1. Nb14WPt (Cmmm), neutral C at an interstitial site, 32-atom host supercell: N12 density of states within about 0.4 eV of the Fermi level 0.956 states/eV per atom
2. 2H-niobium disulphide (P63/mmc): PBEsol+DMFT largest lasting moment of a d shell in the paramagnet 0.257 μB, largest instantaneous moment of a d shell 1.691 μB
3. HfPdCu, (110) slab, thickness ~7 Å, Co replacing the outermost Cu atoms: PBEsol mean distance to the nearest neighbour 2.590 Å, height between the outermost atoms 4.762 Å, distance from a replaced site to the nearest atom of the rest of the film 2.490 Å
4. NbCo2Ni2Ag (Imm2): r2SCAN (remark: doubtful) formation energy 0.00 eV/atom
5. W2TiVO8 (Imm2): PBEsol bulk modulus 255 GPa
6. Ca3Mg4 (I4/mmm): PBEsol lowest optical phonon at the zone centre (negative if imaginary) 79.98 cm⁻¹
7. IrSi (P21/c), (100) surface, 4.2 Å film: r2SCAN+rVV10 density of states within about 0.2 eV of the Fermi level 0.231 states/eV per atom
8. lutetium trifluoride (Pm-3m), neutral Cu at an interstitial site, 32-atom host supercell: PBEsol+U net spin moment of the cell 1 μB
9. Ba4PtAg2(110) surface (C2/m), 13.5 Å slab: HSE06 work function 2.42 eV
10. Ga4Al4Te3Se5 (P3m1), neutral Te vacancy (site 1 of 3), 48-atom host supercell: r2SCAN+D3(BJ) mean outward shift of the defect site's first shell of neighbours -0.474 Å, largest shift of a host atom 0.492 Å
11. SnPo(110) surface (F-43m), 5.1 Å slab: mTASK ionization energy 4.75 eV
12. VMnFeGa(110) surface (F-43m), 8.0 Å slab: PBEsol (remark: doubtful) work function 4.80 eV